Simulation summary

LaPd3Au2 (space group P6/mmm)
functional: HSE06
DOS near EF (about ±0.2 eV): 0.240 states/eV per atom

FePt2Rh (space group I-4m2), at 4 gigapascals
functional: PBEsol
magnetization M: 0.86 μB/atom

Ra2AuInO4 (space group P4/mmm), +1.5% biaxial strain in the (110) plane
functional: PET-MAD-S 1.6 (machine-learned potential)
remark: without LO-TO splitting
maximum zone-center phonon frequency (no LO-TO splitting): 569 cm-1

NbVAu2 (space group P4/mmm)
functional: HSE06
bulk modulus: 194 GPa

zinc-blende ZnS (space group F-43m), under uniaxial strain of -1% in the [001] direction
functional: PBEsol
energy difference ΔE with respect to the unstrained lattice: 0.395 meV per atom
uniaxial stress (tension positive): -0.572 GPa

TiCuZnAl (space group Pmmm)
functional: optB88-vdW
V/N: 14.6 Å^3/atom

NbPtPd4 (space group P2/m)
functional: HSE06
V/N: 15.2 Å^3/atom

SnSi2Ge3 (space group Imm2)
functional: PET-OMAD-S (machine-learned potential)
V/N: 23.4 Å^3/atom

Al2B3N5 (space group Imm2)
functional: r2SCAN
frequency of the lowest Γ-point optical mode (negative values denote imaginary frequencies): 258.7 cm-1
Tr(κL)/3 at 300 K: 96.18 W/(m K)
direction-averaged lattice contribution to the thermal conductivity at 300 K with every element isotopically pure: 99.95 W/(m K)

Zr3N4 (space group R-3m), +1.6% biaxial strain in the (0001) plane
functional: r2SCAN
a-axis lattice constant: 3.490 Å
lattice parameter c: 24.99 Å
crystal density: 6.233 g/cm^3
average nearest-neighbor distance ⟨dNN⟩: 2.173 Å
shortest bond length from Zr to its first coordination sphere: 2.075 Å
longest center-to-vertex distance in the Zr coordination polyhedron: 2.305 Å
expt.: unstrained Zr3N4 (phase not stated): density = 5.9 g/cm³

Cu2CdGeS2Te2 (space group Fmm2)
functional: PBEsol
Debye temperature derived from elastic moduli: 237.3 K

Ta2Zr2Ru (space group I4/mmm)
functional: r2SCAN
remark: doubtful: it relaxed to a cell whose proportions differ from the given one's by over 8%
c33: 210.9 GPa
c44: 55.21 GPa
Poisson's ratio from the Hill-averaged bulk and shear moduli: 0.308
longitudinal wave velocity of the polycrystalline aggregate: 4.462 km/s
transverse wave speed cT in a polycrystalline solid: 2.349 km/s
Debye temperature derived from elastic moduli: 290.0 K